DFT results

* Ge2Si5 (Cm), neutral V_Ge center (site 2 of 4), 42-atom supercell, Si-rich conditions: PBEsol (remark: doubtful: it relaxed to a cell whose proportions differ from the given one's by over 8%) formation energy 2.8 eV
* Ca2Mg3La (P4/mmm), neutral Mg-on-La antisite, 72-atom cell, from the pure elements: r2SCAN+D3(BJ) formation energy 0.4 eV